{"compound": "Ge6SiC", "space_group": "R3m, rhombohedral", "method": "GGA-PBEsol", "remark": "without LO-TO splitting", "top optical phonon [cm⁻¹]": 728}
{"compound": "Na3AsS4", "space_group": "Pmn21, orthorhombic", "system": "in the Ag3AsS4 lattice", "method": "PET-OMAD-S+D3(BJ) (machine-learned potential)", "remark": "without LO-TO splitting", "top optical phonon [cm⁻¹]": 445}
{"compound": "Rb2LiSb", "space_group": "F-43m, cubic", "method": "MACE-MPA-0+D3(BJ) (machine-learned potential)", "remark": "without LO-TO splitting", "top optical phonon [cm⁻¹]": 188}
{"compound": "InAl5Sb6", "space_group": "R3, rhombohedral", "method": "r²SCAN", "remark": "without LO-TO splitting", "top optical phonon [cm⁻¹]": 319}